Computed values

Crystal  Case  Functional  Remark  ΔE‡ relative to the separated reactants [eV]  Activation barrier from the adsorbed state [eV]  Inhibitor-induced shift in transition-state energy (inhibited minus uninhibited surface, each at its best site) [eV]
bare Ru(0001) slab  reaction Ru(tmm)(CO)3 → Ru(tmm)(CO)2* + CO* (Ru(tmm)(CO)3 = tricarbonyl(trimethylenemethane)ruthenium) at a full inhibitor layer of pentanenitrile (bound by BuCN → C5H8N* + ½ H2; 2.5 per nm²), less one molecule per cell,, supercell area of 1.57 nm²  r²SCAN+rVV10  not checked against measurements; a higher saddle may lie on the way; an unconfirmed saddle; the inhibitors move aside, over an unknown barrier  -3.16  0.19  0.78